Computed values

Compound, Space group, Case, Theory, Result
tetragonal In1 K1 Te2, "I4/mcm, tetragonal", -, PBEsol, mean electron effective mass 0.26 electron masses
HfS₂ (hafnium disulfide), -, 2D form, r²SCAN, ionization potential 6.73 eV
orthorhombic As1 In3 Sb2(0 1 0) surface, "Imm2, orthorhombic", 6.8 Å thick film, r²SCAN, electron affinity 4.40 eV
CdBr₂ (cadmium bromide), -, "Ga_Cd in a sheet, substituted fraction x = 1/12", PET-OMat-S (machine-learned potential), substitution energy 1.13 eV